Calculated properties

crystal, system, method, remark, result
(101)-oriented alpha-cristobalite SiO2 with a silanol number of 4.9 OH/nm2 (all single silanols), "reaction O-Al(OMe)2* + H2O → O-Al(OH)(OMe)* + MeOH (co-reactant's ligand exchange; following O-H* + Al(OMe)3 → O-Al(OMe)2* + MeOH; the grafted Al is bonded to one O and one OH of the surface), 1.63 nm² surface cell", HSE06-D3(BJ)//r²SCAN+rVV10 with a CCSD(T) cluster correction, not checked against measurements, "reactant E_ad (negative for exothermic adsorption) -0.90 eV; reaction energy with reactants and products at infinite separation 1.14 eV; energy of the adsorbed products relative to the separated reactants, prior to desorption -0.69 eV; energy change on desorption of the product molecule (adsorbed → gas) 1.82 eV"
"fluorinated monoclinic HfO2(-111), with 18.3 F per nm²", "ligand transfer F* + Si(CH3)3(NMe2) → NMe2* + SiF(CH3)3, which hands NMe2 to a top Hf atom (originally bonded to 5 F and 3 O), 1.31 nm² cell", r²SCAN+rVV10, "not checked against measurements; the starting site has a lower form; the surface is metastable, as it has a lower form", "binding energy of the reactant on the surface before reaction (negative if bound) -0.64 eV; ΔE (separated reactants → separated products) 0.12 eV; ΔE_rxn (separated reactants → adsorbed products, before desorption) -0.25 eV; energy of the desorbed gaseous product relative to its adsorbed state 0.38 eV; reaction energy from the separated reactants to the separated products, in the surface's lowest form found -0.07 eV"